compound  space group  method  single-crystal elastic constant C11 [GPa]  single-crystal elastic constant C12 [GPa]  single-crystal elastic constant C13 [GPa]  single-crystal elastic constant C33 [GPa]  single-crystal elastic constant C44 [GPa]
Sr-Cd-Zn-Ga compound Sr2Cd3ZnGa4  P-4m2, no. 115  PET-OMat-S (machine-learned potential)  70.70  18.26  33.00  77.93  -17.46